Task: estimate the transition-state theory on r2SCAN+rVV10 result for the reaction O-[C3H9Si]* + Cu(dmap)2 → O-Cu(dmap)* + [C3H9Si]dmap (Cu(dmap)2 = bis(1-dimethylamino-2-propoxo)copper) at a full inhibitor layer of (dimethylamino)trimethylsilane (bound by SiMe3(NMe2) + H* → SiC3H9* + C2H7N; 2.8 per nm²), less one molecule per cell, on a-SiO2 slab with 4.1 surface OH per nm² (1.45 nm² cell, gas at 10 Pa) (remark: not checked against measurements; an unconfirmed saddle; one patch of a glass that a learned potential made; the slab has a lower form; with estimated vibrations).
Answer: log10 of the prefactor of the reaction from the adsorbed state in s⁻¹ (250 °C) 11.9 and log10 of the rate constant of the reaction from the adsorbed state in s⁻¹ (250 °C) -8.4